Simulation summary

BaPtCdGa2 (I-4m2) (-2.25% uniaxial strain along [110]) was studied in DFT-PBEsol, where its volume per atom equals 22.2 Å³ per atom.